Simulation summary

Task: estimate the r2SCAN+rVV10 result for amorphous Ti81Hf11Bi8 oxide (remark: a learned potential made the glass).
Answer: mass per unit volume 5.11 g/cm3

Task: estimate the a learned potential result for amorphous Se0.5Ge0.36As0.14.
Answer: mass per unit volume 4.476 g/cm3, total atomic number density 35.409 atoms/nm³ and mean number of nearest neighbours per atom 2.880